Calculated properties

formula & symmetry & system & functional & remark & result \\
\hline
monoclinic Al$_{3}$As$_{2}$Sb & Cm & +2% isotropic strain within the (001) plane & GGA-PBEsol & - & effective mass of electrons 0.36 m_e \\
cubic Ti$_{5}$SiN$_{8}$ & F$\bar{4}$3m & (001) plane strained biaxially by +2%, remaining dimensions unchanged & GGA-PBE & - & effective mass of electrons 0.28 m_e \\
orthorhombic Ba$_{10}$InAl$_{10}$Bi & Pmm2 & +2.4% isotropic strain within the (001) plane & r2SCAN+SOC & - & density of electronic states g(E) within roughly 0.4 eV on either side of the Fermi level 0.456 states/eV per atom \\
Mg4CdHgO6 & P2/m & - & LDA & - & effective mass of electrons 0.27 m_e \\
monoclinic HfNbTi$_{2}$O$_{8}$ & Pm & - & GGA-PBE & - & minimum first-shell coordination distance d$_{min}$ of Nb 1.958 angstrom; distance from Nb to its farthest first-shell neighbor 2.062 angstrom \\
MoFe2Al & Fm-3m & - & GGA-PBE & not the ground state & mass per unit volume 7.769 g/cm³; average distance from each atom to its closest neighbor 2.535 angstrom; a 5.854 angstrom; avg. NN distance at the Mo site (8 neighbors) 2.535 angstrom \\
Ti3Nb2WN6 & Cmmm & - & GGA-PBE & doubtful: it includes the strain energy of another functional's geometry & heat of formation -1.17 eV atom⁻¹ \\
monoclinic Pb$_{6}$S$_{5}$Se & C2/m & (001) plane strained biaxially by +3%, remaining dimensions unchanged & GGA-PBEsol & doubtful: the gap is so narrow that the bands may be inverted & effective mass of electrons 0.14 m_e \\
monoclinic HfZrO$_{4}$ & P2$_{1}$ & +3.6% isotropic strain within the (010) plane & GGA-PBEsol & - & a 5.287 angstrom; cell length b 5.032 angstrom; lattice constant c 5.459 angstrom; mass per unit volume 7.740 g/cm³; average distance from each atom to its closest neighbor 2.072 angstrom; minimum first-shell coordination distance d$_{min}$ of O 2.032 angstrom \\
trigonal YLuO$_{3}$ & P3m1 & P3m1 site ordering, fraction of unlike pairs = 17% & HSEsol & - & theoretical band gap 5.46 eV \\
TiSSe & P3m1 & - & optB88-vdW & - & B$_{0}$ 40 GPa \\
orthorhombic Pb$_{2}$HfTiO$_{6}$ & Pmm2 & ε_[010] = +0.75%, uniaxial & GGA-PBE & - & cell volume per atom 13.9 A^3/atom \\